First-principles data

compound	space group	system	method	result
Mg₇SiN₆	Ibam, orthorhombic	holes	HSE06 with spin–orbit coupling	highest power factor over relaxation time (with a coefficient of at least 100 microvolt per K, 300 K) 4.5 ×10¹⁰ W/(m K² s)
Ba₃Hf₂O₇	I4/mmm, tetragonal	holes	r2SCAN with spin–orbit coupling	highest power factor over relaxation time (300 K) 24 ×10¹⁰ W/(m K² s); highest power factor over relaxation time (600 K) 35 ×10¹⁰ W/(m K² s); highest power factor over relaxation time (900 K) 39 ×10¹⁰ W/(m K² s)
Ca₆Te₅Se	C2/m, monoclinic	electrons	HSE06 with spin–orbit coupling	highest power factor over relaxation time (300 K) 10 ×10¹⁰ W/(m K² s); highest power factor over relaxation time (600 K) 27 ×10¹⁰ W/(m K² s); highest power factor over relaxation time (900 K) 45 ×10¹⁰ W/(m K² s)
MgZn2Se3	Cc	holes	HSE06 with spin–orbit coupling	highest power factor over relaxation time (with a coefficient of at least 100 microvolt per K, 600 K) 26 ×10¹⁰ W/(m K² s)